DFT results

At the DFT (r2SCAN) level, CaLaGeSn [Amm2, orthorhombic] shows a density of 5.367 g/cm³, a mean distance to the nearest neighbour of 2.988 Å, a lattice constant a of 4.252 Å, a lattice constant b of 4.721 Å, a lattice constant c of 11.42 Å and a mean distance from the Ge site to its 2 nearest neighbours of 2.812 Å.
At the DFT (PBEsol) level, Fe₇Cu [Fm-3m, cubic] (remark: doubtful) shows an elastic constant C44 of 189.3 GPa, a largest spin moment on one atom of 2.057 μB, a Poisson's ratio (Hill average) of 0.257, a longitudinal speed of sound in a polycrystal of 6.480 km/s, a transverse speed of sound in a polycrystal of 3.705 km/s and an elastic Debye temperature of 559.5 K.
According to DFT (PBEsol), Nb₃Ru₄Ni [I4/mmm, tetragonal] (remark: without LO-TO splitting) has a highest zone-center phonon of 263 cm⁻¹.
According to DFT (PBEsol), Cu7Al [Fm-3m] has a volume of 11.7 Å³ per atom.
At the PBEsol+DMFT level, Mg6MnAs2 [P-62m] shows a largest lasting moment of a d shell in the paramagnet of 3.198 μB and a largest instantaneous moment of a d shell of 3.317 μB.
According to DFT (r2SCAN), La₆CoSn₂ [P-62m, hexagonal] (-1.5% biaxial strain in the (0001) plane) has a density of states within about 0.2 eV of the Fermi level of 1.226 states/eV per atom, an energy relative to the unstrained cell of 3.070 meV/atom and a mean in-plane stress, positive in tension of -1.110 GPa.
At the DFT (r2SCAN) level, In₃Al₃P₂As₄ [P3m1, trigonal] (+1.5% biaxial strain in the (0001) plane) shows a volume of 25.2 Å³ per atom.
At the hybrid DFT (HSE06) level, AcFeO₆Br [P312, trigonal] (on the lattice of AcFeO6I) (remark: doubtful) shows a largest spin moment on one atom of 2.050 μB.
At the PBEsol+DMFT level, Mn₂CdGa [P4/mmm, tetragonal] shows a calculated band gap of 0.00 eV.
According to DFT (PBEsol), Ni₅Si [Pmmn, orthorhombic] (spins alternating (100) planes) has a volume of 10.4 Å³ per atom.
At the MACE-MPA-0 (machine-learned potential) level, LiTiRhSn [F-43m, cubic] (remark: without LO-TO splitting) shows a highest zone-center phonon of 417 cm⁻¹.
According to vdW-DF3-opt2, SbS [P-3m1] (-1% biaxial strain in the (0001) plane) has an energy relative to the unstrained cell of 1.454 meV/atom and a mean in-plane stress, positive in tension of -0.914 GPa.
According to GFN1-xTB (tight binding), MoCo3Si4 [R3] (+1% biaxial strain in the (0001) plane, other dimensions held) has an energy relative to the unstrained cell of 2.801 meV/atom and a mean in-plane stress, positive in tension of 2.950 GPa.
At the r2SCAN-L level, Ti₃NbCoAl₅ [P4mm, tetragonal] shows a density of states within about 0.2 eV of the Fermi level of 0.727 states/eV per atom.
At the rVV10 level, C₆H₈O₄ [P1, triclinic] (remark: doubtful) shows an electron effective mass of 2.54 electron masses.
At the PET-OMat-S (machine-learned potential) level, MnAgTl₂Te₄ [I-42m, tetragonal] shows a formation energy of -0.15 eV per atom.